Calculated properties

extra O atom at an interstitial site near the SiO$_{2}$/Si$_{3}$N$_{4}$ interface, 2.4 Å into the amorphous Si3N4 from interface 1, bonded to 2 Si at charge 0, bonded to 2 Si at charge -2 by TASK (remark: one site in one model; the same calculation in HSE06 missed its lab check) → (0/-2) charge transition level above the VBM of amorphous Si$_{3}$N$_{4}$ 1.15 eV